We ran PBEsol on r2SCAN+rVV10 geometries on a free-standing (110) film of 4 cation layers cut from non-polar orthorhombic (Pbcn) Hf0.5Zr0.5O2 (indexed on a 5.0 × 5.7 × 5.2 Å cell, Hf and Zr in alternate planes, with 3 H2O taken up on each face per 39 Å² cell) (remark: the same calculation in r2SCAN+rVV10 missed its lab check; it may have no barrier to the lower form; only metastable) and found that its surface energy γ (mean of both faces, relative to the crystal and free H2O at 0 K) is -0.35 J m-2 and its total-energy change on adsorption per H2O added to the pristine slab (negative if stabilizing) is -1.439 eV.

When a free-standing (111) film of 4 cation layers cut from brookite (Pbca) TiO2 (indexed on a 9.2 × 5.4 × 5.1 Å cell, with 4 H2O taken up on each face per 74 Å² cell) is calculated with LDA on r2SCAN+rVV10 geometries (remark: the same calculation in r2SCAN+rVV10 missed its lab check), the surface energy γ (mean of both faces, relative to the crystal and free H2O at 0 K) is -0.21 J m-2 and the total-energy change on adsorption per H2O added to the pristine slab (negative if stabilizing) is -1.537 eV.